DFT results

## SiH(GeH3)(OH)-GeH3 + CH3C(O)OOH reaction in water (Si-Ge bond oxidation, cluster model of SiGe), reactants plus 3 explicit H2O, etchant conc. 1 M, multistep oxidative route
LC-ωPBE-D3(BJ)/SMD//B3LYP-D4 results
remark: this method missed its lab check
Gibbs energy of the reactant complex relative to the separated reactants (25 °C): 13.0 kJ/mol
Gibbs energy of the first intermediate relative to the separated reactants (adduct, 25 °C): 80.7 kJ/mol
Gibbs energy of the second intermediate relative to the separated reactants (adduct, 25 °C): 36.4 kJ/mol
Gibbs energy of the third transition state relative to the separated reactants (Si-O forms, Ge-O forms, Si-Ge breaks and O-O breaks, 25 °C): 97.3 kJ/mol
Gibbs energy of the product complex relative to the separated reactants (25 °C): -437.3 kJ/mol

## O vacancy capturing one H in amorphous In-Zn-O (In:Zn = 1:5), site mean
HSE06 (relaxed in HSE06) results
remark: a learned potential made the glass; not checked against measurements
reaction energy per H of filling the vacancy from H2 gas (negative if favourable) (charge 0 when empty and +1 when filled, Fermi level at the conduction band minimum): -0.68 eV
reaction energy per H of filling the vacancy from H2 gas (negative if favourable) (charge +2 when empty and +1 when filled, Fermi level at the conduction band minimum): -0.50 eV